With r2SCAN, we obtain for Co$_2$Hf$_5$Te$_2$ (#63) a N(E$_F$) with SOC of 0.56 per eV per atom.
With r2SCAN, we obtain for GaHfNiRu (#216) a mean atomic volume of 14.6 Å^3/atom.